harmonic transition-state theory on rev-vdW-DF2 gives NH3(a) + F(a) → NH2(a) + HF(a) on Al3Ti(110) (Al-terminated) (remark: this method missed its lab check on barriers) a common logarithm of the rate constant of the back reaction in s⁻¹ per site, at 300 °C and unit coverages of 7.9. harmonic transition-state theory on rev-vdW-DF2 gives the surface step RuH2(PF3)4* + H* → RuH(PF3)4* + H2* on the (0001) face of ruthenium (remark: this method missed its lab check on barriers; a bond is so stretched that an adsorbate may be little more than its pieces; only an estimate, as no saddle converged) a common logarithm of the rate constant of the back reaction in s⁻¹ per site, at 300 °C and unit coverages of 2.6. harmonic transition-state theory on RPBE//rev-vdW-DF2 gives the bond scission of adsorbed Ta(CO)4 that gives Ta(CO)3* and CO* on the Si-terminated (10-12) surface of TaSi2 (remark: the barrier may be too low, as DFT didn't follow the whole path) a common logarithm of the rate constant of the back reaction in s⁻¹ per site, at 300 °C and unit coverages of 3.1. harmonic transition-state theory on rev-vdW-DF2 predicts that splitting of chemisorbed CHOH into adsorbed HCO and a hydrogen adatom on Al-terminated Al3Ta(110) (remark: this method missed its lab check on barriers; a lower minimum than the products' lies just after the saddle) has a common logarithm of the rate constant of the back reaction in s⁻¹ per site, at 300 °C and unit coverages of 3.7. harmonic transition-state theory on rev-vdW-DF2 gives the reaction Ti(CH3)Cl3* + Si* → Ti(CH3)Cl2* + SiCl* on Si-terminated C49-TiSi2(021) (axes a < c < b) (remark: this method missed its lab check on barriers; the surface itself rearranges) a common logarithm of the rate constant of the back reaction in s⁻¹ per site, at 300 °C and unit coverages of -0.4. harmonic transition-state theory on rev-vdW-DF2 gives the reaction Al(MeCp)I* → AlI* + (MeCp)* on Al/Sc-terminated Al3Sc(111) (remark: this method missed its lab check on barriers) a common logarithm of the rate constant of the back reaction in s⁻¹ per site, at 300 °C and unit coverages of 7.0. harmonic transition-state theory on optB88-vdW//rev-vdW-DF2 gives *AlHCl2 → *AlCl2 + *H over Rh(111) (remark: the same calculation in rev-vdW-DF2 missed its lab check on barriers) a common logarithm of the rate constant of the back reaction in s⁻¹ per site, at 300 °C and unit coverages of 12.9 and a base-10 logarithm of the reactive sticking coefficient at 300 °C of 0.0. harmonic transition-state theory on RPBE//rev-vdW-DF2 gives the bond-breaking step that turns adsorbed C2H6 into adsorbed C2H5 plus hydrogen adatom on N/Ti-terminated TiN(100) a common logarithm of the rate constant of the back reaction in s⁻¹ per site, at 300 °C and unit coverages of 7.7 and a base-10 logarithm of the reactive sticking coefficient at 300 °C of -18.7. harmonic transition-state theory on r2SCAN+rVV10//rev-vdW-DF2 predicts that the dissociation step SiH3SiH(a) → SiH3(a) + SiH(a) on the Si-terminated (10-11) slab of hexagonal MoSi2 (remark: the same calculation in rev-vdW-DF2 missed its lab check on barriers; an earlier saddle may be higher) has a common logarithm of the rate constant of the back reaction in s⁻¹ per site, at 300 °C and unit coverages of 3.1. harmonic transition-state theory on rev-vdW-DF2 gives the reaction AlClI3* → AlI3* + Cl* on Al/Ni-terminated NiAl(110) (remark: this method missed its lab check on barriers; no saddle was found on the path) a common logarithm of the rate constant of the back reaction in s⁻¹ per site, at 300 °C and unit coverages of 11.2. harmonic transition-state theory on RPBE//rev-vdW-DF2 gives the surface reaction NH3* + O* ⟶ NH2* + OH* on the Co/Si-terminated CoSi(100) slab a common logarithm of the rate constant of the back reaction in s⁻¹ per site, at 300 °C and unit coverages of 5.6. harmonic transition-state theory on optB88-vdW//rev-vdW-DF2 predicts that *SiH3F → *SiH2F + *H over Ir(211) (remark: the same calculation in rev-vdW-DF2 missed its lab check on barriers; a pose with a barely broken bond is lower; it probably has a faster way to split; no saddle was found on the path) has a common logarithm of the rate constant of the back reaction in s⁻¹ per site, at 300 °C and unit coverages of -1.4. harmonic transition-state theory on rev-vdW-DF2 predicts that adsorbed H2O + adsorbed Cl → adsorbed HCl + adsorbed OH on Al-terminated θ-CuAl2(001) (remark: this method missed its lab check on barriers) has a common logarithm of the rate constant of the back reaction in s⁻¹ per site, at 300 °C and unit coverages of 11.2. harmonic transition-state theory on r2SCAN+rVV10//rev-vdW-DF2 gives the reaction TiI4* + Al* → TiI3* + AlI* on Al-terminated γ-TiAl(110) (remark: the same calculation in rev-vdW-DF2 missed its lab check on barriers; the energy of spin polarization is rev-vdW-DF2's; DFT didn't follow the whole path; the slab's lower magnetic state isn't used) a common logarithm of the rate constant of the back reaction in s⁻¹ per site, at 300 °C and unit coverages of -9.9. harmonic transition-state theory on rev-vdW-DF2 gives the PtSi(011) surface step from PtF2* + H* to PtF* + HF* (terminating layer Si, crystal axes b < a < c) (remark: this method missed its lab check on barriers; only an estimate, as no saddle converged; further bonds break past the saddle) a common logarithm of the rate constant of the back reaction in s⁻¹ per site, at 300 °C and unit coverages of 0.8. harmonic transition-state theory on RPBE//rev-vdW-DF2 gives the surface step WO2Cl2* + B* → WO2Cl* + BCl* on the (110) face of tungsten a common logarithm of the rate constant of the back reaction in s⁻¹ per site, at 300 °C and unit coverages of 5.5.